PET-OMat-S (machine-learned potential) predicts that Ta2MoAl8Ni (space group P3m1) has a bulk modulus of 134 GPa.

hybrid DFT (HSE06) gives ScRhGeAl4 (space group P4/mmm) a bulk modulus of 107 GPa.

DFT (r2SCAN) predicts that Pb4MgS2Se3 (space group R-3m) has a bulk modulus of 57 GPa.

SevenNet-l3i5 (machine-learned potential) gives LiCuPb2Cl6 (space group R3) a bulk modulus of 18 GPa.